## amorphous SiO2 with a methylated surface, used as a model of SiOCH, having 2.8 Si-CH3 and 1.4 OH per square nanometer, reaction O-H* + Ru(EtCp)(dmpd) → O-Ru(EtCp)* + Hdmpd (Ru(EtCp)(dmpd) = (2,4-dimethylpentadienyl)(ethylcyclopentadienyl)ruthenium) at a full inhibitor layer of (dimethylamino)trimethylsilane (bound by SiMe3(NMe2) + H* → SiC3H9* + C2H7N; 0.7 per nm²), 1.45 nm² cell, gas at 10 Pa
transition-state theory on optB88-vdW//r²SCAN+rVV10 results
remark: not checked against measurements; from a constrained structure, not a true saddle; one patch of a glass that a learned potential made; the slab may have a lower form; the top may be a constrained point on the way into the layer; with estimated vibrations
log10 of the net rate per site in s⁻¹, ignoring competing reactions (150 °C): -12.2
log10 of the net rate per site in s⁻¹, ignoring competing reactions (250 °C): -9.4
log10 of the net rate per site in s⁻¹, ignoring competing reactions (350 °C): -7.7